First-principles data

We ran optPBE-vdW on Ca2In3GaTe8 (Pm) (+2.4% biaxial strain in the (010) plane) and found that its volume is 35.9 Å³ per atom.

When ZrTiCu (P4/mmm) is calculated with EAM (force field) (remark: doubtful: it relaxed to a cell whose proportions differ from the given one's by over 8%), the bulk modulus is 108 GPa.

When Hf₃TaN (Pm3̄m) is calculated with WC, the density of states within about 0.2 eV of the Fermi level is 0.571 states/eV per atom.

When Mg₂Ge₂P₃As (C2) is calculated with DFT-PBEsol, the bulk modulus is 65 GPa.